Simulation summary

With ωB97M-V/C-PCM//B3LYP-D4, we obtain for Si nitride Si-N bond cleavage by OH⁻ (Si(NHSiH3)2(OH)-NHSiH3 cluster, aqueous phase) (3 further explicit waters, etchant at 1 mol/L, associative path) (remark: this method missed its lab check; ωB97M-V's Si-N barriers are far below those from measured etch rates) an activation free energy at 25 °C (largest rise from the reactants or any earlier minimum) of 59.5 kJ/mol and a log10 of the reaction rate per bond in 1/s from the Eyring equation at 25 °C with 1 M etchant of 2.4. Calculations on the reaction Si(OH)2F-OSi(OH)3 + HF + CH3COOH (aq, Si-O cleavage, SiO2 cluster model) (3 further explicit waters, etchant at 1 mol/L, its parts already together, an alternative to the lowest path found, associative path) with r2SCAN-D4/SMD//B3LYP-D4 (remark: this method missed its lab check) yield an activation free energy at 25 °C (largest rise from the reactants or any earlier minimum) of 35.5 kJ/mol. Calculations on Ga-P bond breaking by HBr(aq) in GaP modeled as a Ga(OH)2(H2O)-PH2 cluster (3 further explicit waters, etchant at 1 mol/L, its parts already together, a path on which the metal first binds the new group) with r2SCAN-D4/SMD//B3LYP-D4 (remark: this method missed its lab check; the metal has fewer neighbors than in many solids, so may react far more easily than its film; the metal may hold too few waters; ωB97M-V's barriers on metals are below measured ones) yield an activation free energy at 25 °C (largest rise from the reactants or any earlier minimum) of 55.5 kJ/mol and a per-bond log10 TST rate (rate in s⁻¹) for 1 M preassociated etchant at T = 25 °C of 3.1. Calculations on HF attack with Si–N bond breaking at the Si(NH2)2-NH site of a Si(NH2)2NH(SiH2NH)2 ring cluster representing silicon nitride in aqueous medium (3 further explicit waters, etchant at 1 mol/L, associative path) with ωB97M-V/C-PCM//B3LYP-D4 (remark: this method missed its lab check; probably overstates the barrier, as another protonated group would leave first; ωB97M-V's Si-N barriers are far below those from measured etch rates) yield an activation free energy at 25 °C (largest rise from the reactants or any earlier minimum) of 44.1 kJ/mol and a log10 of the reaction rate per bond in 1/s from the Eyring equation at 25 °C with 1 M etchant of 5.1. Calculations on the aqueous cleavage of the Sc-O bond of Sc(OH)F(H2O)-OSc(OH)2(H2O) (a cluster model of Sc2O3) by HF with H3O⁺ (3 further explicit waters, etchant at 1 mol/L, its parts already together, a path on which the metal first binds the new group) with PBE0-D3(BJ)/SMD//B3LYP-D4 (remark: this method missed its lab check; the metal has fewer neighbors than in many solids, so may react far more easily than its film; the metal may hold too few waters; ωB97M-V's barriers on metals are below measured ones; forms with a further bridge, which can be much lower, were left out) yield an activation free energy at 25 °C (largest rise from the reactants or any earlier minimum) of 42.3 kJ/mol and a per-bond log10 TST rate (rate in s⁻¹) for 1 M preassociated etchant at T = 25 °C of 5.4. Calculations on neutral Si–N hydrolysis of SiF3-NHSiH3 (Si3N4 cluster model) in water (3 further explicit waters, in pure water, associative path) with LC-ωPBE-D3(BJ)/SMD//B3LYP-D4 (remark: this method missed its lab check; ωB97M-V's Si-N barriers are far below those from measured etch rates) yield an activation free energy at 25 °C (largest rise from the reactants or any earlier minimum) of 29.0 kJ/mol and a log10(k_Eyring/s⁻¹) per bond at 25 °C in pure water of 7.7. With LC-ωPBE-D3(BJ)/SMD//B3LYP-D4, we obtain for the aqueous cleavage of the Si-H bond of SiH(SiH3)2-H (a cluster model of silicon) by HF2⁻ with NH4⁺ (3 further explicit waters, etchant at 1 mol/L, its parts already together, associative path) (remark: this method missed its lab check) an activation free energy at 25 °C (largest rise from the reactants or any earlier minimum) of 87.7 kJ/mol and a per-bond log10 TST rate (rate in s⁻¹) for 1 M preassociated etchant at T = 25 °C of -2.6. With ωB97M-V/SMD//B3LYP-D4, we obtain for the breaking of the silicon-silicon bond in SiHF2-SiH3 (a molecular model of silicon) by the F⁻ ion in water (3 further explicit waters, etchant at 1 mol/L, associative path) (remark: this method missed its lab check) an activation free energy at 25 °C (largest rise from the reactants or any earlier minimum) of 65.7 kJ/mol, a log10 of the reaction rate per bond in 1/s from the Eyring equation at 25 °C with 1 M etchant of 1.3 and a log_10 of the per-bond second-order Eyring rate constant (M⁻¹ s⁻¹) at 25 °C in the dilute limit of 3.8. With r2SCAN-D4/SMD//B3LYP-D4, we obtain for the aqueous cleavage of the Si-Cl bond of Si(OSiH3)(OH)2-Cl (a cluster model of SiO2 with leftover Cl) by water (3 further explicit waters, in pure water, an alternative to the lowest path found, associative path) (remark: this method missed its lab check) an activation free energy at 25 °C (largest rise from the reactants or any earlier minimum) of 39.3 kJ/mol. Calculations on Si–Si acid hydrolysis of SiH(SiH3)2-SiH3 (silicon cluster model, aqueous, with H3O⁺) (3 further explicit waters, etchant at 1 mol/L, direct path with no adduct) with DLPNO-CCSD(T)/CBS//B3LYP-D4 plus ωB97M-V/SMD solvation (remark: this method missed its lab check; probably too high, as the hydronium must stay beside the bond) yield an activation free energy at 25 °C (largest rise from the reactants or any earlier minimum) of 208.4 kJ/mol and a log10 of the reaction rate per bond in 1/s from the Eyring equation at 25 °C with 1 M etchant of -23.7. With ωB97M-V/C-PCM//B3LYP-D4, we obtain for the hydrolysis of the Si–H bond of Si(OH)2F-H in water (3 further explicit waters, in pure water, associative path) (remark: this method missed its lab check) an activation free energy at 25 °C (largest rise from the reactants or any earlier minimum) of 89.0 kJ/mol and a log10(k_Eyring/s⁻¹) per bond at 25 °C in pure water of -2.8. With LC-ωPBE-D3(BJ)/SMD//B3LYP-D4, we obtain for the aqueous cleavage of the Ti-N bond of Ti(NH2)3-NHTi(NH2)3 (a cluster model of a nitrogen-rich nitride of Ti) by F⁻ (3 further explicit waters, etchant at 1 mol/L, a path on which the metal first binds the new group) (remark: this method missed its lab check; rough, as its top isn't a saddle; the metal has fewer neighbors than in many solids, so may react far more easily than its film; the metal may hold too few waters; ωB97M-V's barriers on metals are below measured ones; forms with a further bridge, which can be much lower, were left out) an activation free energy at 25 °C (largest rise from the reactants or any earlier minimum) of 39.2 kJ/mol and a log10 of the reaction rate per bond in 1/s from the Eyring equation at 25 °C with 1 M etchant of 5.9.